Compound & Space group & System & Method & Remark & Result \\
\hline
orthorhombic aluminium tantalate & Cmc2$_{1}$, No. 36 & -3% [001] uniaxial strain & DFT-PBE & - & energy relative to the unstrained cell 3.863 meV/atom; uniaxial stress, positive in tension -3.457 GPa \\
rhombohedral LiS$_{2}$Sc & R-3m, No. 166 & (0001) biaxial strain, ε = -1% & DFT (r2SCAN) & - & energy relative to the unstrained cell 1.834 meV/atom; mean in-plane stress, positive in tension -1.671 GPa \\
Ti₂CaBaO₆ & P4/mmm & shear strain of +5.4% between the [110] and [001] directions & CHGNet 0.3.0 (machine-learned potential) & - & energy relative to the unstrained cell 7.637 meV/atom; shear stress 3.804 GPa \\
β-quartz silicon dioxide & - & (0001) biaxial strain, ε = -1% & PET-MAD-S 1.6 (machine-learned potential) & - & energy relative to the unstrained cell 1.216 meV/atom; mean in-plane stress, positive in tension -1.423 GPa \\
monoclinic FeNi$_{4}$ & C2/m, No. 12 & uniaxial ε_[100] = +1.6%, ε$_{⊥}$ = 0 & EAM (force field) & - & energy relative to the unstrained cell 2.537 meV/atom; uniaxial stress, positive in tension 4.754 GPa \\
orthorhombic CRe$_{2}$SiY & Cmcm, No. 63 & +1.5% [100] uniaxial strain & PET-OMat-S (machine-learned potential) & - & energy relative to the unstrained cell 1.929 meV/atom; uniaxial stress, positive in tension 2.689 GPa \\
Ge2SiC & P-4m2 & +2% biaxial strain in the (100) plane, other dimensions held & PET-MAD-S 1.6 (machine-learned potential) & - & energy relative to the unstrained cell 11.03 meV/atom; mean in-plane stress, positive in tension 5.134 GPa \\
trigonal selenium & P3$_{1}$21, No. 152 & sheared by +1.5% between the [11-20] and [1-100] axes & PET-OMat-S+D3(BJ) (machine-learned potential) & - & energy relative to the unstrained cell 0.201 meV/atom; shear stress 0.175 GPa \\
hexagonal HgMn$_{4}$Pb & P-6m2, No. 187 & (10-10) biaxial strain, ε = -2.4% & DFT-PBEsol & doubtful & energy relative to the unstrained cell 8.848 meV/atom \\
orthorhombic CdSe$_{4}$Zn$_{3}$ & Pmm2, No. 25 & (100) biaxial strain, ε = +3.6% & DFT-PBE & doubtful & energy relative to the unstrained cell 18.98 meV/atom \\
monoclinic Ge$_{2}$N$_{4}$Si & P2$_{1}$/m, No. 11 & sheared by +3% between the [001] and [010] axes & PET-MAD-S 1.6 (machine-learned potential) & - & energy relative to the unstrained cell 2.713 meV/atom; shear stress 2.496 GPa \\
tetragonal indium bismuthide & P4/nmm, No. 129 & under biaxial strain of +1.5% in the (001) plane, other dimensions fixed & PET-OMAD-S (machine-learned potential) & - & energy relative to the unstrained cell 3.989 meV/atom; mean in-plane stress, positive in tension 1.404 GPa \\
tetragonal AlAs$_{4}$Ga$_{3}$ & P-4m2, No. 115 & (001) biaxial strain, ε = -1% & GFN1-xTB (tight binding) & - & energy relative to the unstrained cell 1.219 meV/atom; mean in-plane stress, positive in tension -0.852 GPa \\
monoclinic AlAs$_{2}$In$_{3}$P$_{2}$ & Cm, No. 8 & (100) biaxial strain, ε = +4.5% & CHGNet 0.3.0 (machine-learned potential) & - & energy relative to the unstrained cell 15.10 meV/atom; mean in-plane stress, positive in tension 2.171 GPa \\
orthorhombic Ta$_{2}$W$_{3}$ & Fmmm, No. 69 & uniaxial ε_[100] = +2%, ε$_{⊥}$ = 0 & EAM (force field) & - & energy relative to the unstrained cell 7.644 meV/atom; uniaxial stress, positive in tension 7.198 GPa \\
trigonal MgO$_{5}$Zn$_{4}$ & P3m1, No. 156 & +3% [1-100] uniaxial strain & PET-OMat-S (machine-learned potential) & - & energy relative to the unstrained cell 4.342 meV/atom; uniaxial stress, positive in tension 3.809 GPa \\
tetragonal In$_{3}$PSb$_{2}$ & I-4m2, No. 119 & (001) biaxial strain, ε = +1.5% & WC & - & energy relative to the unstrained cell 2.662 meV/atom; mean in-plane stress, positive in tension 0.910 GPa \\
trigonal Cu$_{4}$Ga$_{3}$InO$_{8}$ & P-3m1, No. 164 & (10-10) biaxial strain, ε = +2% & SevenNet-l3i5 (machine-learned potential) & - & energy relative to the unstrained cell 9.103 meV/atom; mean in-plane stress, positive in tension 5.891 GPa \\
BiSbTe$_{3}$ & - & sheet, +1.6% in-plane biaxial strain & PET-OMAD-S (machine-learned potential) & - & energy relative to the unstrained cell 2.917 meV/atom; mean in-plane stress, positive in tension 0.892 N/m \\
rhombohedral LAO & R-3c, No. 167 & (0001) biaxial strain, ε = +2% & DFT-PBE & - & energy relative to the unstrained cell 10.93 meV/atom; mean in-plane stress, positive in tension 7.680 GPa \\
monoclinic As$_{2}$BaGa$_{2}$ & P2$_{1}$/c, No. 14 & (001) biaxial strain, ε = +2.4% & DFT-PBE & - & energy relative to the unstrained cell 4.454 meV/atom; mean in-plane stress, positive in tension 1.106 GPa \\
tetragonal NiPtSi$_{2}$ & P4mm, No. 99 & +2% [100] uniaxial strain & PET-OMat-S (machine-learned potential) & - & energy relative to the unstrained cell 0.719 meV/atom; uniaxial stress, positive in tension 0.933 GPa \\
orthorhombic sodium fluoroborate & - & (001) biaxial strain, ε = +1% & PET-OMat-S (machine-learned potential) & - & energy relative to the unstrained cell 0.381 meV/atom; mean in-plane stress, positive in tension 0.471 GPa \\
orthorhombic CoFeMnNi & Pmmm, No. 47 & uniaxial ε_[100] = +2%, ε$_{⊥}$ = 0 & MEAM (force field) & - & energy relative to the unstrained cell 3.542 meV/atom; uniaxial stress, positive in tension 4.840 GPa \\